{"compound": "TiVMo2N4(11-20)", "space_group": "P3m1", "system": "t_film = 7.0 Å", "method": "PBEsol", "theoretical VBM–CBM gap [eV]": 0.00}